Simulation summary

Calculations on TiVO4 [Pc] with optB88-vdW yield a density of states within about 0.4 eV of the Fermi energy of 0.357 states/eV per atom, a spin polarization P close to the Fermi level of 88.13 % and a largest single-site spin moment (m_max) of 0.899 μ_B.

With r2SCAN, we obtain for a neutral Nb vacancy in Nb2CAs MAX phase [P63/mmc] (32-atom cell) a density of states within about 0.4 eV of the Fermi energy of 0.280 states/eV per atom.

Calculations on ScTaRu2Si2 [Pmn21] with PBE yield a density of states within about 0.4 eV of the Fermi energy of 0.536 states/eV per atom.

Calculations on As substituting for S in AgInSSe [R3m] (1 in 7) with PBEsol (remark: doubtful) yield a density of states within about 0.4 eV of the Fermi energy of 0.306 states/eV per atom.

Calculations on a neutral vacant W site (Va_W) in TaNbW2Se8 [P-6m2] (simulation box of 36 atoms) with LAK yield a density of states within about 0.4 eV of the Fermi energy of 0.562 states/eV per atom.

Calculations on Sb on the Si site (Sb_Si) (site 3 of 3) in MoSi3C4 [P3m1] (1/12 substitution) with r2SCAN+SOC yield a density of states within about 0.4 eV of the Fermi energy of 0.306 states/eV per atom.

With LDA, we obtain for Pd on the Ni site (Pd_Ni) in TiNiSi2 [P4/mmm] (25% Pd doping) a density of states within about 0.4 eV of the Fermi energy of 0.485 states/eV per atom.

Calculations on Mg7Ti [P-6m2] with PBE yield a density of states within about 0.4 eV of the Fermi energy of 0.700 states/eV per atom, a spin polarization P close to the Fermi level of 11.78 % and a largest single-site spin moment (m_max) of 1.082 μ_B.